First-principles data

crystal; space group; case; functional; N(E) within ~0.2 eV of EF [states/eV per atom]
AlSc3Ru2; P4/mmm; on the lattice of MgSc3Ru2; hybrid DFT (HSE06); 0.445